## surface reaction (CH3)2NNH2(ads) → N(CH3)2(ads) + NH2(ads) on NH-covered Ru(0001) (9.8 NH per nm²), 1.02 nm² cell
harmonic transition-state theory on rev-vdW-DF2 results
remark: this method missed its lab check on clean surfaces' barriers; the layer rearranges into a higher form than its reference, and a lower one may exist; any barrier to entering the layer is left out; may be too fast, as any rise to the separated fragments isn't counted
base-10 logarithm of the reaction probability per incident gas molecule at 300 °C, if not blocked by the layer: -6.0

## the reaction CH3OH* → CH3* + OH* on Mo(321) precovered with 1.2 C6H6 per nm², 1.67 nm² cell
harmonic transition-state theory on rev-vdW-DF2 results
remark: this method missed its lab check on clean surfaces' barriers; any barrier to entering the layer is left out
base-10 logarithm of the reaction probability per incident gas molecule at 300 °C, if not blocked by the layer: -0.4

## splitting of surface-bound N2H4 into 2 surface-bound NH2 fragments on iridium(111) with a pre-existing fluorine coverage of 7.8 atoms per nm², 1.03 nm² cell
harmonic transition-state theory on optB88-vdW//rev-vdW-DF2 results
remark: the same calculation in rev-vdW-DF2 missed its lab check on clean surfaces' barriers; any barrier to entering the layer is left out
base-10 logarithm of the reaction probability per incident gas molecule at 300 °C, if not blocked by the layer: 0.0

## reaction Rh(acac)(cod)* → Rh(cod)* + acac* on Rh(211) precovered with 11.2 B per nm², 1.78 nm² cell, acac: acetylacetonate, cod: 1,5-cyclooctadiene
harmonic transition-state theory on RPBE//rev-vdW-DF2 results
remark: may be too fast, as any rise to the separated fragments isn't counted
log₁₀ of the surface reaction probability per collision from the gas phase at 300 °C: -10.4